Simulation summary

We ran r²SCAN on HSE06 geometries on a nearest-neighbor C(Si)–V(Si) pair in 4H-SiC (4H polytype, charge -3, spin 1/2, on the hexagonal site of Si and the quasi-cubic site of Si, about Cs symmetry, nucleus: Si with 4 C at 1.87 to 1.89 Å, 4.64 Å from the atom with the most spin, mean of 2 alike) and found that its net spin on the atom (in its Voronoi cell) is 0.008 electrons.
When a nearest-neighbor P(Si)–V(Si) pair in low quartz (SiO2) (charge 0, spin 1/2, about C1 symmetry, nucleus: Si with 4 O at 1.60 to 1.69 Å, 2.44 Å from the atom with the most spin) is calculated with r²SCAN on HSE06 geometries, the net spin on the atom (in its Voronoi cell) is 0.005 electrons.
We ran DD-PBE0 on HSE06 geometries on Mg(Si) in Si-I (charge +1, spin 3/2, about Td symmetry, nucleus: Si with 4 Si at 2.35 to 2.36 Å, 5.93 Å from the atom with the most spin, mean of 12 alike) and found that its net spin on the atom (in its Voronoi cell) is 0.035 electrons.
When Hf(i) in monoclinic HfO2 (charge -1, spin 1/2, about C1 symmetry, nucleus: Hf with 7 O at 2.12 to 2.28 Å and 1 Hf at 2.65 Å, 2.65 Å from the atom with the most spin) is calculated with HSE06 hybrid DFT, the net spin on the atom (in its Voronoi cell) is 0.230 electrons, the net s spin on the atom (in its PAW sphere) is 0.003 electrons, the net p spin on the atom (in its PAW sphere) is 0.006 electrons and the net d spin on the atom (in its PAW sphere) is 0.182 electrons.
We ran DD-PBE0 on HSE06 geometries on V(In) in zinc-blende InP (charge -2, spin 1/2, about C3v symmetry, nucleus: In with 4 P at 2.55 to 2.58 Å, 2.56 Å from the atom with the most spin, mean of 3 alike) and found that its net spin on the atom (in its Voronoi cell) is 0.006 electrons.
We ran DD-PBE0 on HSE06 geometries on P on Si's site next to a vacancy of N in beta-Si3N4 (P63/m) (charge +1, spin 1/2, on the N site with 3 Si at a mean 1.74 Å, about C1 symmetry, nucleus: Si with 3 N at 1.72 to 1.75 Å, 3.1 Å from the atom with the most spin) (remark: this charge is never the stable one) and found that its net spin on the atom (in its Voronoi cell) is 0.142 electrons.
When a nearest-neighbor C(N)–H(i) pair in sinoite (Si2N2O) (charge -1, spin 1/2, about C1 symmetry, nucleus: Si with 1 O at 1.64 Å, 2 N at 1.73 to 1.74 Å and 1 C at 1.78 Å, 2.44 Å from the atom with the most spin) is calculated with DD-PBE0 on HSE06 geometries (remark: this charge is never the stable one), the net spin on the atom (in its Voronoi cell) is 0.024 electrons.
We ran DD-PBE0 on HSE06 geometries on a nearest-neighbor V(Ge)–V(Si) pair in zinc-blende SiGe (F-43m) (an ordered alloy, charge -1, spin 1/2, about C1 symmetry, nucleus: Si with 3 Ge at 2.41 to 2.50 Å, 4.42 Å from the atom with the most spin) (remark: the ground state is unsure; sensitive to the k-mesh) and found that its net spin on the atom (in its Voronoi cell) is 0.051 electrons.
When a vacancy of C next to a vacancy of C in C (Fd-3m) (charge +1, spin 1/2, about Cs symmetry, nucleus: C with 3 C at 1.49 to 1.51 Å, with the most spin, mean of 2 alike) is calculated with r²SCAN on HSE06 geometries (remark: may be spin-contaminated), the net spin on the atom (in its Voronoi cell) is 0.420 electrons.
When P(i) in zinc-blende GaP (charge 0, spin 1/2, about Cs symmetry, nucleus: P with 1 P at 2.10 Å and 1 Ga at 2.24 Å, part of the defect and with the most spin) is calculated with r²SCAN on HSE06 geometries, the net spin on the atom (in its Voronoi cell) is 0.535 electrons.
When Al(Sn) in rutile SnO2 (charge 0, spin 1/2, about C2v symmetry, nucleus: Sn with 6 O at 2.03 to 2.21 Å, 2.21 Å from the atom with the most spin, mean of 2 alike) is calculated with PBEsol on HSE06 geometries, the net spin on the atom (in its Voronoi cell) is -0.005 electrons.
When Ga(N) in wurtzite GaN (charge +3, spin 1/2, about Cs symmetry, nucleus: Ga with 4 N at 1.92 to 1.96 Å, 4.63 Å from the atom with the most spin, mean of 2 alike) is calculated with HSE06 hybrid DFT (remark: this charge is never the stable one), the net spin on the atom (in its Voronoi cell) is 0.008 electrons, the net s spin on the atom (in its PAW sphere) is 0.001 electrons, the net p spin on the atom (in its PAW sphere) is 0.005 electrons and the net d spin on the atom (in its PAW sphere) is 0.002 electrons.
We ran HSE06 hybrid DFT on V(O) in ZrHfO4 (Pc) (polar orthorhombic phase, Hf and Zr in alternate (001) planes, charge -1, spin 1/2, on the O site with 2 Hf and 2 Zr at a mean 2.19 Å, about C1 symmetry, nucleus: Hf with 7 O at 2.04 to 2.23 Å, 3.93 Å from the atom with the most spin) and found that its net spin on the atom (in its Voronoi cell) is 0.004 electrons and its net d spin on the atom (in its PAW sphere) is 0.004 electrons.